Simulation summary

- rhombohedral Ba3 Cd1 Ir1 O6 (space group R3̄c): r2SCAN meta-GGA theoretical band gap with spin-orbit coupling 0.31 eV
- monoclinic CdSO₄·H₂O (space group P2₁/c), Hᵢ defect: r2SCAN with HSE06 band edges transition level below conduction band (+1/-1) 1.53 eV
- monoclinic Au1 Na5 O3 (space group C2/m), 197Au Mössbauer spectrum: r2SCAN meta-GGA quadrupole splitting (Au) -5.91 mm/s, field gradient Vzz (Au) -55.7 ×10²¹ V/m², field gradient's asymmetry (Au) 0.09
- triclinic Mn5 Na1 S8 (space group P1): r2SCAN meta-GGA energy above hull 29 meV/atom
- cubic Al3 As4 Ga1 (space group P4̄3m), Alᵢ defect: r2SCAN with HSE06 band edges (remark: further charges may be stable) zero phonon line (electron capture at charge +3) 1.12 eV, relaxation energy (electron capture at charge +3) 0.08 eV, mean phonon energy (electron capture at charge +3) 28 meV, emission peak if radiative (electron capture at charge +3) 1.04 eV, emission width at 300 K (electron capture at charge +3) 0.16 eV
- jamesonite Pb₄FeSb₆S₁₄: r2SCAN meta-GGA mean Bader basin volume (Pb) 24.3 Å³, mean Bader basin volume (Fe) 11.8 Å³, mean Bader basin volume (Sb) 23.0 Å³, mean Bader basin volume (S) 27.0 Å³
- rhombohedral As2 Ca1 Ga2 O7 (space group R32): r2SCAN meta-GGA rms displacement at 298 K (O, c) 0.129 Å, rms displacement at 298 K (O, perpendicular to c) 0.130 Å
- Sc8CoNi2 (space group C2/m): r2SCAN+SOC magnetic anisotropy constant 0.0038 MJ/m³, magnetic anisotropy energy 0.0050 meV per magnetic atom
- monoclinic Ac2 Cr1 Mg1 O6 (space group P2₁/c): r2SCAN+SOC magnetic anisotropy constant 0.0011 MJ/m³, magnetic anisotropy energy 0.0008 meV per magnetic atom
- IrPt2Au (space group R-3m): r2SCAN meta-GGA field gradient Vzz (Ir) 1.65 ×10²¹ V/m², field gradient's asymmetry (Ir) 0.00, quadrupole coupling size (Ir) 32.6 MHz, highest NQR line (Ir) 16.3 MHz, field gradient Vzz (Pt) -1.12 ×10²¹ V/m², field gradient's asymmetry (Pt) 0.00
- tetragonal B2 Co1 Fe4 Si1 (space group I4/mcm): r2SCAN+SOC magnetic anisotropy constant 0.17 MJ/m³, magnetic anisotropy energy 0.016 meV per magnetic atom, magnetic anisotropy field 0.27 T, magnetic hardness parameter 0.30, bound on the energy product 273 kJ/m³
- trigonal Ir1 Zn6 Zr2 (space group P3̄m1), 193Ir Mössbauer spectrum: r2SCAN meta-GGA quadrupole splitting (Ir) 0.51 mm/s, field gradient Vzz (Ir) 3.31 ×10²¹ V/m², field gradient's asymmetry (Ir) 0.00
- monoclinic Co1 Fe1 Si2 (space group P2₁): r2SCAN+SOC magnetic anisotropy constant 0.090 MJ/m³, magnetic anisotropy energy 0.012 meV per magnetic atom, magnetic anisotropy field 0.79 T, magnetic hardness parameter 1.18, bound on the energy product 16 kJ/m³
- monoclinic Al2 Cu2 S3 Te1 (space group C2): r2SCAN meta-GGA hole polaron mass 0.89 m_e
- tetragonal Hf5 Pt1 Zn4 (space group P4/mmm): r2SCAN meta-GGA field gradient Vzz (Pt) -17.5 ×10²¹ V/m², field gradient's asymmetry (Pt) 0.00
- orthorhombic Cs3 Cu2 I5 (space group Pnma), based on the r²SCAN-rVV10 crystal structure: G0W0@r2SCAN theoretical band gap 4.61 eV; vs experiment: band gap = 3.8 eV (single crystal)
- Ba2Si (space group Pnma), C on Si's site: HSE06 hybrid DFT (remark: further charges may be stable) transition level above valence band (+2/+1) 0.03 eV, transition level below conduction band (+2/+1) 0.27 eV
- M-yttrium tantalate (space group C2/c), W_Ta defect: r2SCAN with HSE06 band edges (remark: further charges may be stable) zero phonon line (hole capture at charge 0) 4.02 eV, relaxation energy (hole capture at charge 0) 0.96 eV, mean phonon energy (hole capture at charge 0) 84 meV, lower bound on the Huang Rhys factor (hole capture at charge 0) 11.4, classical barrier to nonradiative capture (hole capture at charge 0) 2.45 eV, emission peak if radiative (hole capture at charge 0) 3.06 eV
- NaLi2HgF8 (space group P2/m): r2SCAN meta-GGA energy of formation -1.96 eV/atom
- orthorhombic Ga1 Ru6 V5 (space group Cmmm): r2SCAN+SOC magnetic anisotropy constant 0.020 MJ/m³, magnetic anisotropy energy 0.0050 meV per magnetic atom
- tetragonal Au3 Hf2 Pt1 (space group P4mm): r2SCAN meta-GGA field gradient Vzz (Pt) -14.8 ×10²¹ V/m², field gradient's asymmetry (Pt) 0.00
- Ti2CrRh (space group P4/mmm): r2SCAN meta-GGA spin wave stiffness 1400 meV Å², exchange stiffness 8.5 pJ/m
- tetragonal Ag2 O4 Sr1 (space group I4₁/a), p-type carriers: HSE06+SOC (remark: The holes are so heavy that they may hop rather than move in bands, which the calculation assumes) Seebeck coefficient at 900 K (doping 1e+18 per cm³) 879 μV/K, Seebeck coefficient at 900 K (doping 1e+19 per cm³) 680 μV/K, Seebeck coefficient at 900 K (doping 1e+20 per cm³) 482 μV/K, Seebeck coefficient at 900 K (doping 1e+21 per cm³) 285 μV/K
- tetragonal K4 Nb8 O34 P4 Si1 (space group P4̄m2), Ba_K defect, 1a site (0, 0, 0), most favorable growth conditions for the defect: r2SCAN with HSE06 band edges (remark: further charges may be stable; By its imaginary polar vibration the perfect crystal would distort at 0 K, and these numbers are for the undistorted form) formation energy with Fermi level at valence band top (charge 0) 0.56 eV
- tetragonal Ag2 Au1 Zr1 (space group I4̄m2), 197Au Mössbauer spectrum: r2SCAN meta-GGA quadrupole splitting (Au) -1.08 mm/s, field gradient Vzz (Au) -10.2 ×10²¹ V/m², field gradient's asymmetry (Au) 0.00
- orthorhombic Hf1 Pt1 Zr1 (space group Fmmm): r2SCAN meta-GGA field gradient Vzz (Pt) 15.8 ×10²¹ V/m², field gradient's asymmetry (Pt) 0.50
- tetragonal B1 Cu2 Ga1 S4 (space group I4̄): GW (G0W0@r2SCAN) theoretical band gap 3.14 eV
- a-Ni₀.₆₁Al₀.₂₅Nb₀.₀₉Ta₀.₀₅: r2SCAN meta-GGA (remark: a learned potential made the glass; the density missed its lab check) Young's modulus 118.709 GPa, mean coordination by solid-angle shells 12.180, mean bond length by solid-angle shells 2.59 Å
- monoclinic B6 Ba3 F2 O11 (space group P2₁), electron carriers: HSE06+SOC Seebeck coefficient at 300 K (doping 1e+21 per cm³) -15 μV/K
- Bi3Al5O12 (space group Ia-3d), Pb on Bi's site, in the growth that favours it most: r2SCAN with HSE06 band edges formation energy with Fermi level in mid gap -0.13 eV
- LaMg2Pt (space group Cmcm): r2SCAN meta-GGA field gradient's asymmetry (La) 0.30
- tetragonal Au2 Br1 Cs3 (space group P4/mmm), 197Au Mössbauer spectrum: r2SCAN meta-GGA quadrupole splitting (Au) 0.02 mm/s, field gradient Vzz (Au) 0.189 ×10²¹ V/m², field gradient's asymmetry (Au) 0.00